Simulation summary

| formula | symmetry | system | theory | remark | work function [eV] |
|---|---|---|---|---|---|
| (11-20) rhombohedral Mg4PtSi2 surface | R-3m | 8.8 Å thin film | HSE06 | - | 3.95 |
| Cu6InSn | P-6m2 | (11-20) surface, 10.9 Å film | r2SCAN | - | 4.28 |
| (110) cubic ZrPtPdIn surface | F-43m | 6.9 Å thin film | HSE06 | - | 4.05 |
| (010) orthorhombic YIr2B2 surface | Fddd | 9.2 Å thin film | LDA | - | 4.55 |
| (10-10) hexagonal PdSn surface | P6_3/mmc | 14.1 Å thin film | optB88-vdW | - | 4.34 |
| TaPt | P4/nmm | (110) surface, 9.4 Å film | r2SCAN+D3(BJ) | - | 4.73 |
| (10-10) hexagonal Mg3Y3RhPd2 surface | P-62m | 12.6 Å thin film | PBEsol | - | 3.12 |
| (110) orthorhombic CaLaNiCu surface | Amm2 | 5.7 Å thin film | LDA | - | 2.48 |
| (100) tetragonal MgNiSi surface | P4/nmm | 3.8 Å thin film | MVS | doubtful | 4.31 |
| (100) orthorhombic AuCuZn2 surface | Pmmn | 6.6 Å thin film | r2SCAN | - | 4.67 |
| (110) tetragonal MgZrPd2 surface | P4/mmm | 4.5 Å thin film | optB88-vdW | - | 3.92 |
| TiRuIrAl | - | (110) film, about 11 Å thick, with Ga for the outermost Al | SG4 | - | 4.47 |
| (110) tetragonal V2Pd3 surface | I4/mmm | 7.6 Å thin film | r2SCAN | doubtful: the cells may be in different spin or electronic states, so their differences needn't come from the stated change | 4.24 |
| (001) monoclinic LaGa3 surface | C2/m | 20.8 Å thin film | BEEF-vdW | - | 4.01 |
| (11-20) trigonal BaLa2Co surface | P-3m1 | 4.1 Å thin film | r2SCAN | - | 2.37 |
| monoclinic NiTa2S6 | C2/m | nanosheet, 2 monolayers | PBEsol | - | 5.74 |